Calculations on KAsF6 (space group R-3) (+3% uniaxial strain along [0001], other dimensions held) with GLLB-SC yield a calculated band gap of 9.45 eV. Calculations on FeGaSi (space group F-43m, #216) with HSEsol (remark: doubtful: a missing or small moment may come from starting with too little spin, or none) yield a lowest zone-center optical phonon frequency (negative if imaginary) of 237.1 1/cm.